First-principles data

Q: What does PET-OMat-S (machine-learned potential) give for Bi<sub>2</sub>Sn<sub>2</sub>Ca (10-11) (R-3m, rhombohedral) (t<sub>film</sub> = 3.9 Å)?
A: The specific surface energy is 0.50 J/m^2.

Task: estimate the BEEF-vdW result for CoHfSi (001) (Pnma, orthorhombic) (t<sub>film</sub> = 3.5 Å) (remark: doubtful: it includes the strain energy of another functional's geometry).
Answer: specific surface energy 2.49 J/m^2

Q: What does PET-MAD-S 1.6 (machine-learned potential) give for BaSiF<sub>6</sub> (110) (Fm-3m, cubic) (t<sub>film</sub> = 9.0 Å)?
A: The specific surface energy is 0.54 J/m^2.

Task: estimate the r2SCAN result for GaMoO<sub>3</sub> (001) (C2/c, monoclinic) (t<sub>film</sub> = 7.8 Å) (remark: not the ground state; doubtful).
Answer: specific surface energy 1.10 J/m^2